Formula & Space group & System & Theory & Remark & Result & lab value \\
\hline
V₃NiCsO₉ & P6̄c2 & - & r2SCAN & - & shear modulus 25 GPa; Young's modulus 65 GPa & - \\
trinickel boride (Ni₃B) & Pnma & (201) surface plane, NM calculation & r²SCAN+rVV10 & - & surface energy 2.9 J/m2 & - \\
Ga₆CoK & P4/mmm & - & r²SCAN+rVV10 & - & energy of formation -0.1 eV/atom & - \\
Cd₅H₂F₁₂ & C2/m & - & HSE06+D3 & - & net moment 0.0 μB/atom & - \\
AlNiCuBr₆ & R3 & - & r2SCAN & - & volume 26 Å³/atom & - \\
Cr₃B₂ & Cmmm & (041) surface plane, NM calculation & r2SCAN & - & work function 4.9 eV & - \\
zinc tin diphosphide (ZnSnP₂) & P3m1 & - & r²SCAN+rVV10 & - & density 4.99 g/cm³; energy above competing phases 239 meV/atom; cohesive energy 3.08 eV/atom; states at Fermi level 0.29 per eV per atom & ZnSnP2 (chalcopyrite, I-42d): density = 4.527 g/cm³ (X-ray) \\
InAg₃F₆ & P2₁/c & - & r²SCAN+rVV10 & - & electrons' distance to the next band at their edge 3.32 eV; holes' least distance to the next band, among the states near their edge 0.00 eV; hole mass in the lightest direction 11.99 mₑ; hole mass in the heaviest direction 41.75 mₑ; distance from the holes' edge to the other spin's 0.00 eV; holes' distance to the next band at their edge 0.08 eV & - \\
NiTiP₂O₈ & C2/m & - & r²SCAN+U & - & bulk modulus 101 GPa & - \\
PtCu₆O₈ & P2/m & - & r2SCAN & - & energy of formation -0.7 eV/atom & - \\
BiIn2O3F3 & Pbcm & - & G0W0 from r²SCAN (with r²SCAN's spin-orbit coupling added) & - & computed least direct gap by G0W0 with spin-orbit coupling 4.12 eV; computed excess of the least direct gap over the band gap by G0W0 with spin-orbit coupling 0.00 eV & - \\
Ba₄Te₃ & R3̄m & - & r2SCAN & - & energy of formation -1.8 eV/atom & - \\
HfBa₂Se₄ & Cmce & - & r²SCAN+rVV10 & - & energy of formation -2.0 eV/atom & - \\
GeSi₁₃C₁₄ & Pmm2 & - & r²SCAN+rVV10 & - & density 3.45 g/cm³; energy above competing phases 26 meV/atom; cohesive energy 6.51 eV/atom & - \\
cadmium carbodiimide (CdCN₂) & R3̄m & (011̄2) surface plane & r²SCAN+rVV10 & - & semilocal electron affinity 2.50 eV; semilocal ionisation energy 5.25 eV & - \\
NaLaO₄ & Pc & - & HSE06 & - & computed band gap 5.3 eV & - \\
SrO & P63/mmc & - & r2SCAN & - & hole self-trapping energy 0.22 eV; depth of the self-trapped hole's level 1.02 eV & - \\
Ba2BiInSeS4 & Cmc21 & (021) surface & r²SCAN+rVV10 & perhaps lowered by a distortion & surface energy 0.7 J/m2 & - \\
CdHg₂Se₂S & Cmc2₁ & - & HSE06+D3 & - & energy of formation -0.4 eV/atom & - \\
In₂Hf₂N & R3̄m & - & r2SCAN & - & energy of formation -0.9 eV/atom & - \\
Ga₂BaSe₄ & Cccm & - & r2SCAN & - & density 4.78 g/cm³; energy above competing phases -37 meV/atom; cohesive energy 3.83 eV/atom & density = 4.78 g/cm³ (SrAl2Se4 type, directly measured density) \\
CdCa₉O₁₀ & Cmmm & - & r2SCAN & - & net moment 0.0 μB/atom & - \\
K2B4N5H & Pnma & - & HSE06 & - & computed band gap 3.4 eV & - \\
YRbCs₂H₅F & I4mm & - & r²SCAN+U, at the ground state's structure & - & estimated depth of Ce³⁺'s 5d level below the conduction band 0.79 eV & - \\